Simulation summary

WNi7 (Fm-3m, no. 225), +2.4% [111] uniaxial strain / r2SCAN meta-GGA (remark: doubtful) / magnetic moment: 0.21 μ_B/atom
MnAu2 (I4/mmm, no. 139) / HSE06 hybrid DFT / magnetic moment: 1.46 μ_B/atom; vs observed: saturation moment per atom = 1.16 μB (in a saturating field, field-induced ferromagnetic state, above 20 kOe)
FeCoCd (P3m1), on the lattice of FeCoIn / SOGGA11 / magnetic moment: 1.23 μ_B/atom
Na3Mn2BiO6 (C2, no. 5), +0.75% (001) biaxial strain / EV93 / magnetic moment: 0.00 μ_B/atom
CrFe3 (Pm-3n, no. 223) / HSE06 hybrid DFT (remark: doubtful) / magnetic moment: 1.42 μ_B/atom
SmFe2C2 (I4/mmm), -1.5% biaxial strain in the (100) plane / DFT (PBEsol) / magnetic moment: 1.05 μ_B/atom
Ti2VCr2N5 (R3m) / MS1 / magnetic moment: 0.58 μ_B/atom
ScIrCoGe (F-43m, no. 216), 5 GPa / DFT (PBEsol) / magnetic moment: 0.25 μ_B/atom
LiMnSbO (Pmma, no. 51) / BEEF-vdW / magnetic moment: 0.00 μ_B/atom
FePbGe (Ima2, no. 46) / r2SCAN meta-GGA / magnetic moment: 0.70 μ_B/atom
MoTlOCl4 (C2, no. 5) / HSE06 hybrid DFT / magnetic moment: 0.14 μ_B/atom
Ni2V2O7 (C2/c, no. 15) / DFT (PBEsol) (remark: not the ground state) / magnetic moment: 0.36 μ_B/atom